{"compound": "PtAg2Ga8", "space_group": "C2/m", "method": "DFT-r2SCAN", "plasma frequency [eV]": 5.25, "RMS Fermi velocity [×10⁵ m/s]": 8.29, "product of electrical resistivity ρ and carrier mean free path λ [×10⁻¹⁶ Ω m²]": 15.7, "smallest principal plasma frequency [eV]": 4.56, "maximum plasma energy ħω_p [eV]": 5.98, "resistivity–mean free path product along the best axis [×10⁻¹⁶ Ω m²]": 12.9}
{"compound": "KTiHF6", "space_group": "P1", "method": "DFT-r2SCAN", "electron effective mass for density of states calculations [m_0]": 33, "effective DOS Nc (T = 300 K) [per cm³]": 4.8e+21, "E_CB2 − E_CB1 [eV]": 0.16, "hole effective mass [m_0]": 13, "density of states effective mass of holes [m_0]": 17, "effective density of states at the valence band edge at 300 K [per cm³]": 1.7e+21}
{"compound": "Y2NiSi", "space_group": "P21/m", "method": "DFT-r2SCAN", "D(EF) [per eV per atom]": 0.34}
{"compound": "Ca2AgZn4Ge3", "space_group": "P-4m2", "method": "DFT-r2SCAN", "unscreened Drude plasma energy [eV]": 4.42, "smallest principal Drude plasma energy ħω_p [eV]": 2.74, "lowest bulk plasmon energy [eV]": 13.55, "solar absorptivity of the opaque material [%]": 46, "T_vis of a 10 nm film [%]": 24, "width of the hyperbolic region [eV]": 0.20}
{"compound": "YMn6GaGe5", "space_group": "P-6m2", "method": "DFT-r2SCAN", "formation energy from the elements [eV/atom]": -0.29}
{"compound": "Li2Mn3GeO8", "space_group": "C2/m", "method": "r2SCAN+U", "effective density of states at the valence band edge at 300 K [per cm³]": 2.2e+20, "E(VB) − E(VB−1) in the spin channel of the valence-band maximum [eV]": 1.63, "energy spacing ΔE between the α- and β-spin valence-band tops [eV]": 0.03}
{"compound": "Sr3TlBi2", "space_group": "Immm", "method": "r2SCAN+rVV10", "plasma frequency [eV]": 1.95, "RMS Fermi velocity [×10⁵ m/s]": 6.50, "product of electrical resistivity ρ and carrier mean free path λ [×10⁻¹⁶ Ω m²]": 85.4, "smallest principal plasma frequency [eV]": 0.54, "maximum plasma energy ħω_p [eV]": 3.26, "resistivity–mean free path product along the best axis [×10⁻¹⁶ Ω m²]": 30.8}
{"compound": "AgIBr", "space_group": "P-1", "method": "DFT-HSE06", "calculated smallest direct band-gap energy Eg,dir [eV]": 1.77, "bandgap calculated with spin–orbit coupling (SOC) [eV]": 1.57, "calculated lowest direct energy gap with spin–orbit effects [eV]": 1.74}
{"compound": "C13H11FO4", "space_group": "P-1", "method": "r2SCAN+rVV10 shifted to the HSE06 gap", "optical absorption edge at 1 μm⁻¹ (direct transitions only) [eV]": 3.63, "calculated onset–gap separation (E_onset − E_gap) [eV]": 0.01, "optical absorption edge at 10 μm⁻¹ (direct transitions only) [eV]": 3.63, "α at 589 nm (direct transitions only) [per μm]": 0.00, "ideal solar cell efficiency for a 0.5 μm thick absorber with direct absorption only [%]": 0.8}
{"compound": "K2AgUCl8", "space_group": "P2/m", "method": "r2SCAN+U", "net spin moment [μ_B/atom]": 0.08}
{"compound": "RhGe4", "space_group": "P3121", "method": "DFT-r2SCAN", "unscreened Drude plasma energy [eV]": 2.30, "smallest principal Drude plasma energy ħω_p [eV]": 1.90, "lowest bulk plasmon energy [eV]": 18.06, "solar absorptivity of the opaque material [%]": 41, "T_vis of a 10 nm film [%]": 11, "width of the hyperbolic region [eV]": 0.00}
{"compound": "Ba2SrPd4Bi3", "space_group": "P-4m2", "method": "r2SCAN+rVV10", "mean ε2 over 800–2500 nm (interband only, no Drude term)": 22}
{"compound": "Zr2NiIr2CuAl2", "space_group": "P-4m2", "method": "DFT-r2SCAN", "C11 [GPa]": 264, "C12 [GPa]": 129, "C13 [GPa]": 163, "C33 [GPa]": 229, "C44 [GPa]": 72.3, "C66 [GPa]": 35.7}
{"compound": "NaBiMgBr6", "space_group": "P-31c", "method": "r2SCAN+rVV10", "mean atomic volume [Å³/atom]": 30.4}
{"compound": "TlNbV2O8", "space_group": "Pnma", "method": "DFT-r2SCAN", "dNN(V–O) [Å]": 1.61, "dNN(Nb–O) [Å]": 1.95, "dNN(Tl–O) [Å]": 2.62}
{"compound": "Fe3F8·2H2O", "space_group": "P-1", "method": "r2SCAN+U", "Fe 3d electron count per atom (filled states)": 5.7, "occupied Fe 3d band center relative to the valence band maximum [eV]": -6.45, "O 2p electron count per atom (filled states)": 5.1, "occupied O 2p band center relative to the valence band maximum [eV]": -5.63, "H 1s electron count per atom (filled states)": 0.3, "occupied H 1s band center relative to the valence band maximum [eV]": -8.72}
{"compound": "Pd8SnGe2", "space_group": "Immm", "system": "119Sn Mössbauer spectrum", "method": "DFT-r2SCAN", "Sn IS vs. CaSnO3 or SnO2 [mm/s]": 1.49, "quadrupolar splitting for Sn [mm/s]": 0.34, "main component Vzz of the EFG tensor at Sn [×10²¹ V/m²]": -3.73, "asymmetry parameter η of the Sn EFG tensor": 0.75}
{"compound": "Ba2CeSbO6", "space_group": "C2/m", "method": "r2SCAN+U", "modulus of the Ce atomic spin moment with SO coupling [μ_B]": 0.92, "net spin magnetisation including spin-orbit coupling [μB per formula unit]": 0.99}
{"compound": "La5Ge3F", "space_group": "I4/mcm", "method": "DFT-r2SCAN", "ρλ along the worst axis [×10⁻¹⁶ Ω m²]": 60.5, "transport spin polarisation [%]": 41}
{"compound": "Sc6Mg5Ge", "space_group": "Cmmm", "method": "DFT-r2SCAN", "mean Bader charge on scandium atoms [e]": 0.99, "mean Bader charge on germanium atoms [e]": -2.69}
{"compound": "TiSe", "space_group": "P-6m2", "method": "DFT-r2SCAN", "mean Bader charge on titanium atoms [e]": 1.29, "mean Bader charge on selenium atoms [e]": -1.29}
{"compound": "Ta4Nb3Au2", "space_group": "C2/m", "method": "DFT-r2SCAN", "mean atomic volume [Å³/atom]": 17.8}
{"compound": "Hf3Rh2PdGaAl2", "space_group": "Amm2", "method": "DFT-r2SCAN", "mean atomic volume [Å³/atom]": 16.8}
{"compound": "LaMoO4F", "space_group": "P21/c", "method": "DFT-r2SCAN", "hole effective mass at 21 degrees from the direction perpendicular to the bc plane [m_0]": 3.6, "mh* (∥ b) [m_0]": 4.5, "hole effective mass along a direction 8° from [10−1] [m_0]": 39}